Calculated properties

S2SeZn3 (P3m1, trigonal) by PBEsol+D3(BJ) -> theoretical lowest direct bandgap 1.520 eV